amorphous SiCN:H with a hydrogen content of 21 at.% (simulation cell Si<sub>46</sub>N<sub>32</sub>C<sub>26</sub>H<sub>28</sub>), reaction Si-H + H2O → Si-OH + H2 of one molecule with one Si-H bond, H bound to 1 Si is displaced from Si with 1 H and 3 N ligands, at a single representative 1.46 Å bond by transition-state theory on r2SCAN+rVV10 (remark: not checked against measurements; the glass is a bond-switching model; other bonds change too; this glass's gap and easiest reactions may be those of defects; no tunnelling or back reaction) -> log10 of the reaction rate constant k in s⁻¹ at 400 °C, starting from the molecular precursor state beside the bond -1.2, decadic logarithm of the rate in s⁻¹, normalised per bond, with the dissolved molecules in equilibrium with 1 bar of gas at 400 °C -7.1, log10 of the reaction rate constant k in s⁻¹ at 900 °C, starting from the molecular precursor state beside the bond 4.9, decadic logarithm of the rate in s⁻¹, normalised per bond, with the dissolved molecules in equilibrium with 1 bar of gas at 900 °C -1.8
phosphosilicate glass with one P to eight Si (modelled as Si32P4O74), reaction P=O + NH3 → P(NH2)-OH of one molecule with one P=O bond, at one 1.46 Å bond picked as typical, with the attacked P bonded to O at 1.46, O at 1.55, O at 1.57 and O at 1.58 Å, and the double bond's O to 1 P by transition-state theory on r2SCAN+rVV10 (remark: not checked against measurements; the glass is a bond-switching model; other bonds change too; may be several orders of magnitude too high; includes the molecule's move from another atom, where it may react more easily; no tunnelling or back reaction) -> log10 of the reaction rate constant k in s⁻¹ at 25 °C, starting from the molecular precursor state beside the bond -12.4
inward hopping of C atoms at the NiAl(110) surface with Al/Ni termination, C coverage 1.4 × 10¹⁴ cm⁻², on-surface → subsurface (to 2.15 Å depth), lowest-energy site for each by rev-vdW-DF2 + harmonic transition-state theory (remark: not checked against measurements) -> log₁₀(k/s⁻¹) at 200 °C 3.3, log₁₀(k/s⁻¹) at 300 °C 5.0, log₁₀(k/s⁻¹) at 400 °C 6.2
amorphous SrTiO3, reaction Ti-O + H2O → Ti-OH + H-O of one molecule with one Ti-O bond, at one 1.83 Å bond picked as typical, with the attacked Ti bonded to 5 O, and the leaving O to 2 Ti and 2 Sr at angles of 90°, 94° and 129° to the bond by transition-state theory on r2SCAN+rVV10 (remark: not checked against measurements; a learned potential made the glass; other bonds change too; the search is unsure in glasses with a metal; includes the molecule's move from another atom, where it may react more easily; the attacked bond doesn't fully break; no tunnelling or back reaction) -> log10 of the reaction rate constant k in s⁻¹ at 400 °C, starting from the molecular precursor state beside the bond 6.0, log10 of the reaction rate constant k in s⁻¹ at 900 °C, starting from the molecular precursor state beside the bond 8.9
normal-density SiO<sub>2</sub> continuous random network generated by bond switching, reaction Si-O + NH3 → Si-NH2 + H-O of one molecule with one Si-O bond, one representative site, d(Si–O) = 1.61 Å, ∠Si–O–Si = 132°, attacked Si bound to 4 O, leaving O to 2 Si by transition-state theory on r2SCAN+rVV10 (remark: not checked against measurements; the glass is a bond-switching model; may be several orders of magnitude too high; the attacked bond doesn't fully break; no tunnelling or back reaction) -> log10 of the reaction rate constant k in s⁻¹ at 25 °C, starting from the molecular precursor state beside the bond -22.7, decadic logarithm of the rate in s⁻¹, normalised per bond, with the dissolved molecules in equilibrium with 1 bar of gas at 25 °C -25.3
C diffusion from a deeper to a shallower site at Al/Co-terminated CoAl(110), θ_C = 1.5 nm⁻², IS: lowest subsurface minimum at depth ≤ 2.15 Å, FS: lowest on-surface minimum by BEEF-vdW + harmonic transition-state theory on rescaled rev-vdW-DF2 geometries and vibrations (remark: not checked against measurements) -> log₁₀(k/s⁻¹) at 200 °C 7.4, log₁₀(k/s⁻¹) at 300 °C 8.4, log₁₀(k/s⁻¹) at 400 °C 9.1
H in-diffusion at Si-terminated tetragonal MoSi<sub>2</sub>(112), H areal density 1.2 nm⁻², initial state: most stable subsurface site ≤ 2.15 Å deep, final state: most stable site 2.15–4.3 Å deep, no tunneling by rev-vdW-DF2 + harmonic transition-state theory (remark: not checked against measurements) -> log₁₀(k/s⁻¹) at 200 °C 9.9, log₁₀(k/s⁻¹) at 300 °C 10.5, log₁₀(k/s⁻¹) at 400 °C 10.9
HfSiO<sub>4</sub> in non-crystalline form, reaction Hf-O + NH3 → Hf-NH2 + H-O of one molecule with one Hf-O bond, single reaction site chosen for low E<sub>TS</sub> and low E<sub>product</sub>, 1.97 Å bond, first shell of attacked Hf: 6 O, of leaving O: 2 Hf, θ(Hf–O–Hf) = 107° by transition-state theory on r2SCAN+rVV10 (remark: not checked against measurements; a learned potential made the glass; other bonds change too; may be several orders of magnitude too high; the search is unsure in glasses with a metal; includes the molecule's move from another atom, where it may react more easily; the attacked bond doesn't fully break; no tunnelling or back reaction) -> log10 of the reaction rate constant k in s⁻¹ at 25 °C, starting from the molecular precursor state beside the bond -15.3
amorphous Nb2O5, reaction Nb-O + H2O → Nb-OH + H-O of one molecule with one Nb-O bond, at one 2.05 Å bond picked as typical, with the attacked Nb bonded to 7 O, and the leaving O to 2 Nb at an angle of 110° to the bond by transition-state theory on r2SCAN+rVV10 (remark: not checked against measurements; a learned potential made the glass; other bonds change too; may be several orders of magnitude too high; the search is unsure in glasses with a metal; includes the molecule's move from another atom, where it may react more easily; the attacked bond doesn't fully break; no tunnelling or back reaction) -> log10 of the reaction rate constant k in s⁻¹ at 25 °C, starting from the molecular precursor state beside the bond -11.7
gas-phase reaction Al(CH3CH2CH2CH2)(CH3)2 → AlH(CH3)2 + CH3CH2CHCH2 by transition-state theory on ωB97M-V//PBE0-D3(BJ) with Lindemann falloff (remark: this method missed its lab check on main-group rates) -> common logarithm of the gas-phase rate coefficient in s⁻¹ at 300 °C, N<sub>2</sub> pressure 100 Pa 1.9
amorphous SiCN:H with a hydrogen content of 39 at.% (simulation cell Si<sub>36</sub>N<sub>22</sub>C<sub>28</sub>H<sub>54</sub>), reaction Si-CH3 + NH3 → Si-NH2 + CH4 of one molecule with one Si-CH3 bond, one bond chosen for product stability, 1.85 Å long, coordination 2 N + 2 C at the attacked Si and 3 H + 1 Si at the leaving C, angles to the bond at that C 108°, 110°, 114° by transition-state theory on r2SCAN+rVV10 (remark: not checked against measurements; the glass is a bond-switching model; may be several orders of magnitude too high; no tunnelling or back reaction) -> log10 of the reaction rate constant k in s⁻¹ at 25 °C, starting from the molecular precursor state beside the bond -49.3, decadic logarithm of the rate in s⁻¹, normalised per bond, with the dissolved molecules in equilibrium with 1 bar of gas at 25 °C -52.1
outward hopping of N at the Si termination of IrSi(011), axes b < a < c, 1.3 N atoms/nm², from its most stable site up to 2.15 Å deep to that on the surface by r2SCAN+rVV10 + harmonic transition-state theory on rescaled rev-vdW-DF2 geometries and vibrations (remark: not checked against measurements; a whole plane shifted sideways, so it may depend on the slab's size) -> log₁₀(k/s⁻¹) at 200 °C 4.4, log₁₀(k/s⁻¹) at 300 °C 6.0, log₁₀(k/s⁻¹) at 400 °C 7.1